First-principles data

| Crystal | Symmetry | Case | Functional | Remark | Result |
|---|---|---|---|---|---|
| α-quartz silica | P3₂21 | Ge_Si–Ga_Si complex, charge +1, spin 1, about C1 symmetry, nucleus: Ga with 4 O at 1.73 to 1.95 Å, part of the defect, 1.95 Å from the atom with the most spin | PBEsol on HSE06 geometries | not a gapped ground state in this method; the isotropic part lacks core polarization | gallium-69 contact hyperfine constant -64.4 MHz; b(⁶⁹Ga) (axial hf term, A∥ = a + 2b) 1.23 MHz |
| β-Si3N4(10-10) with 4.5 NH2 and 4.5 NH per nm² | - | Zn atom (bonded to 2 C, and to N of the surface) of intact adsorbed ZnEt2, coverage 0.76 per nm² | r²SCAN ΔSCF on r²SCAN+rVV10 geometries | its lab check passed, but had no case like this; its calibration, in a metal, may not carry over | Zn 2p3/2 binding energy (referenced to the vacuum level of the adsorbate-free surface, calibrated to one measured line) 1025.66 eV |
| bare Ru(0001) | - | band of the Ru-F stretch of F bonded to Mo and Ru (mixed with the antisymmetric Mo-F stretch of F bonded to Mo and Ru; 3 modes per cell) at the reacting site after the step MoF6 → MoF5* + F*, 1.0 nm² cell | rev-vdW-DF2 | the product may have lower forms | d_avg of the bonds involved in the stretching mode 2.179 Å |
| gas-phase dissociation Mo(NMe2)2 → Mo(NMe2) + NMe2 | - | - | CCSD(T)//ωB97X-D3(BJ) | not checked against measurements | bond dissociation energy at 0 K 3.36 eV |
| hydroxylated α-Al₂O₃(0001) termination with 15.3 μ-OH/nm² | - | C atom (bonded to O and 2 C; one of 6 alike) of intact adsorbed In(acac)3, at a coverage of 0.73/nm² | r²SCAN ΔSCF on r²SCAN+rVV10 geometries | not checked against measurements | initial-state part of the C 1s shift (relative to C bonded to O and 2 C in gaseous In(acac)3) -0.05 eV |
| amorphous In2O3 | - | O atom (neighbours In at 2.04 Å (which has 4 O), In at 2.10 Å (5 O), In at 2.10 Å (6 O); 2.86 Å from the defect) at an O vacancy holding one H (charge +1; as H on metal; the missing O was bonded to 4 In; nearest metals In at 2.0 Å, In at 2.3 Å, In at 2.4 Å, In at 2.8 Å and In at 4.0 Å) | HSE06 ΔSCF on r²SCAN geometries | not checked against measurements; a learned potential made the glass; without the cell's charged background, about 0.2 eV higher per unit of positive charge | O 1s chemical shift in binding energy, referenced to the average of all O sites in the defect-free film -0.05 eV |
| Mo at the coincidence-lattice interface between Cu(111) and Si-terminated 3C-SiC(111) | - | area per solute 0.72 nm², supercell with 13:9 surface cells, rotation angle 13.9°, in-plane strains in SiC of -1.4% and -1.4% | DFT (PBEsol) | the same calculation in r2SCAN missed its lab check; an idealized interface, with no sites tried inside the SiC; the conductor would break within itself first | free-surface minus interface segregation energy per solute atom (Rice-Wang, negative = embrittling), with the solute on the Cu fracture surface 1.08 eV |
| clean Ir(111) | - | band of the C-H stretch of CH3 bonded to O (the 2nd highest in wavenumber of 3 such; one mode per cell) at the reacting site before the step OMe* + H* → MeOH (earlier: MeOH dissociates at a bond to H), computational cell 1.0 nm² in area | rev-vdW-DF2 | such values missed their lab check in r2SCAN+rVV10 | harmonic frequency 2778 1/cm |
| (11̄00) GaN capped with SiO₂ | - | Ga atom (bonded to 3 N at 2.00 to 2.01 Å; 0.0 Å from the defect's centre; 0.7 Å into the GaN from the interface) at a Ga dangling bond (backed by three N) (charge 0; spin moment 1 μB; 0.7 Å into the GaN from the interface) in a stack | PBEsol ΔSCF on HSE06 geometries | atoms' shifts narrowly missed their lab check; one small model of the interface | ΔE_init(Ga 2p) relative to the mean binding energy inside defect-free GaN -0.14 eV; ΔEB(Ga 2p), final-state component, referred to the average line inside the GaN in the defect-free structure -0.06 eV |
| monoclinic (P21/c) Hf₀.₅Zr₀.₅O₂ where La occupies 3.12% of the cation sites and H occupies 1.56% of the anion sites | - | σ = 0, single SQS configuration, Zr₁₆Hf₁₅LaO₆₃H | DFT (LDA) | not checked against measurements | minimum pseudocubic lattice parameter 5.086 Å; intermediate axis length of the pseudocubic unit cell 5.173 Å; long-axis lattice parameter of the pseudocubic cell 5.236 Å |
| zinc oxide | - | v_Zn–N_O complex, total magnetic moment 1 μB for q = 0 and 2 μB for q = -1, metastable configuration at q = 0 | DD-r²SCAN | one charge is never the lowest (negative U); may be a broken-symmetry spin state; the carrier changes its orbital on the way; such barriers missed their lab check, and real ones can be far lower | Marcus activation energy for hole capture by the defect in charge state -1 0.04 eV |
| polar Pca2₁ phase of HfO₂ with 3.12 cat.% Be and compensating vacancies on 1.56% of O sites | - | Hf₃₁BeO₆₃ SQS (one configuration), (001) film strained biaxially by 0%, collective polarization reversal with role reversal of polar and spacer layers | HSE06 on r²SCAN+rVV10 geometries | not checked against measurements | energy barrier for polarization reversal 44.9 meV per formula unit |